## rhombohedral CrO2Sn (space group R-3m), (0001) facet
DFT-r2SCAN results
work function: 3.14 eV

## Pt5AgSi (space group P4/mmm), (111) surface
DFT-PBEsol results
work function: 5.24 eV

## tetragonal Nb3Te2 (space group I4/mmm), (001) facet
r2SCAN+D3 results
work function: 3.85 eV

## tetragonal BTa4Zn (space group P4/mcc), (211) facet
DFT-PBEsol results
work function: 4.53 eV

## W5Si3-type Cr5Si3, (100) facet, spin-restricted
DFT-PBEsol results
work function: 4.33 eV

## tetragonal AcGe2 (space group I41/amd), (103) facet
DFT-r2SCAN results
work function: 3.85 eV

## tetragonal Ga4Sr (space group I4/mmm), (101) facet
DFT-r2SCAN results
work function: 2.99 eV

## Sc3MgN (space group Pm-3m), (210) surface
DFT-r2SCAN results
work function: 3.02 eV

## tetragonal Ga2NiRu (space group P4/mmm), (211) facet, spin-restricted
DFT-r2SCAN results
work function: 4.60 eV

## orthorhombic GaNbTi2 (space group Cmcm), (110) facet
DFT-r2SCAN results
work function: 4.03 eV

## orthorhombic C3Cr2V2 (space group Cmcm), (131) facet
DFT-r2SCAN results
work function: 4.25 eV

## cubic AlFe2Ti (space group Fm-3m), (210) facet
DFT-r2SCAN results
work function: 3.98 eV